Calculated properties

| Formula | Space group | Case | Functional | Result |
|---|---|---|---|---|
| LiPd3 | No. 221 | - | PET-OMAD-S (machine-learned potential) | K0 145 GPa |
| SnPb6AlZr10 | No. 162 | +2.25% uniaxial strain along [11-20] | MACE-MPA-0 (machine-learned potential) | E(ε) − E(0) 5.552 meV atom⁻¹; uniaxial stress σ (positive in tension) 3.346 GPa |
| Co2GeSi | No. 4 | - | DFT (PBE) | formation energy per atom -0.38 eV/atom |
| GeSi2 | No. 164 | - | DFT (PBEsol) | CBM effective mass 0.27 mₑ |